Simulation summary

the gas-phase oxidative addition Ru(C6H6) + CH4 → RuH(C6H6)(CH3) by ωB97X-V → net charge on the Ru atom in reactant 1 by Hirshfeld partitioning 0.20 e